First-principles data

We ran VASP (LDA) on crystalline germanium with one Sn atom knocked off its site and found that its electron threshold energy for knock-on displacement is 425 keV, its formation energy of the Frenkel defect is 4.65 eV, its return barrier is 0.947 eV and its pair relaxation volume ΔV_rel is -4.83 Å³.